DFT results

compound  symmetry  case  theory  linear absorption coefficient at a wavelength of 589 nm [per μm]  theoretical maximum solar cell efficiency for a film 500 nm thick [%]  independent-particle electronic dielectric constant
Ni7O8 (nickel oxide)  Fm-3m, No. 225  gap: G0W0, wavelength: 589, thickness: 500  r2SCAN with independent particles and G0W0's gap  1.67  20.7  6.83